Computed values

At the RPBE//rev-vdW-DF2 level, the reaction CH2C(CH2)NH* → CH2C(CH2)N* + H* on Al/Cu-terminated η2-CuAl(001) (axes b < c < a) shows an activation barrier relative to the adsorbed reactant of 1.77 eV. According to LAK ΔSCF on r2SCAN geometries, an O atom (neighbours Zn at 1.99 Å (which has 4 O), In at 2.09 Å (6 O), In at 2.11 Å (4 O), In at 2.22 Å (6 O); 3.51 Å from the defect) at an O vacancy (charge 0; the missing O was bonded to 3 In; nearest metals In at 1.7 Å, In at 2.1 Å, In at 3.4 Å, In at 3.6 Å and In at 3.8 Å) in a-InZnO (In:Zn = 2:1) (remark: not checked against measurements; a learned potential made the glass; it may ionize in a larger cell) has an O 1s binding energy relative to the average for oxygen in the defect-free film of -0.23 eV. At the binary-encounter-Bethe (BEB) theory on G0W0 levels//ωB97X-D3(BJ) level, gaseous SnMe3Et (name: ethyltrimethyltin) (remark: not checked against measurements) shows a ⟨σ_ion v⟩ for Maxwellian electrons at kT_e = 2 eV of 5.4e-16 m³/s, a ⟨σ_ion v⟩ for Maxwellian electrons at kT_e = 3 eV of 4.4e-15 m³/s, a ⟨σ_ion v⟩ for Maxwellian electrons at kT_e = 5 eV of 2.9e-14 m³/s and a ⟨σ_ion v⟩ for Maxwellian electrons at kT_e = 10 eV of 1.5e-13 m³/s. At the optB88-vdW//rev-vdW-DF2 level, the reaction Ir(cod)(Cp)* + O* → Ir(cod)* + cyclo[CH(O)CHCHCHCH]* on Ir(100) (cod: 1,5-cyclooctadiene) (remark: the same calculation in rev-vdW-DF2 missed its lab check; the path may rise further; the barrier may be too low, as DFT didn't follow the whole path; only an estimate, as no saddle converged) shows an ETS − EIS, with the reactants adsorbed separately as the initial state of 0.14 eV. At the DFT (r2SCAN) level, polar orthorhombic (Pca21) ZrO2 with Tm on 6.25% of the cation sites and compensating vacancies on 1.56% of the O sites (stress-free, one quasi-random Zr30Tm2O63 cell, uniform polarization reversal with the polar and spacer layers swapping roles) (remark: not checked against measurements) shows a transition-state energy for polarization switching, relative to the initial polar state of 32.8 meV per formula unit, a ΔE between final and initial polarization states, E_final − E_initial, with dopants kept on their original sites of 14.2 meV per formula unit and a Ps along c (ΔP/2) of 46.1 μC cm⁻². At the r2SCAN ΔSCF on r2SCAN+rVV10 geometries level, a C atom (bonded to 2 H, C and Al; one of 3 alike) of intact adsorbed AlEt3 on dried a-SiO2 slab with a free OH coverage of 1.4 nm⁻² and strained Si exposed at the surface (adsorbed at an areal density of 0.69/nm²) (remark: its lab check passed, but had no case like this; one small patch, and a learned potential made the glass; the surface is metastable, as it has a lower form; at best metastable, as a reacted form is lower) shows a C 1s core ionization energy (relative to the vacuum level of the surface with no adsorbate, calibrated using one experimental peak) of 288.23 eV. At the r2SCAN+rVV10 level, polar orthorhombic (Pca21) ZrO2 with Er on 6.25% of the cation sites and compensating vacancies on 1.56% of the O sites ((111) film at -2% biaxial strain, one quasi-random Zr30Er2O63 cell, uniform polarization reversal with oxygen crossing the cation planes, through Pbcm) shows a mean distance moved by the anions relative to the cations of 0.695 Å and an effective anion charge averaged over the switching path of -2.01 e. According to ωB97M-V/C-PCM//B3LYP-D4, the aqueous oxidation of the Si-Si bond of Si(SiH3)F2-SiH3 (a cluster model of silicon) by H2O2 (4 further explicit waters, etchant at 1 mol/L, multistep oxidation) (remark: this method missed its lab check; the change with temperature is unreliable) has a log10 of the reaction rate per bond in 1/s from the Eyring equation at 80 °C with 1 M etchant of 1.5.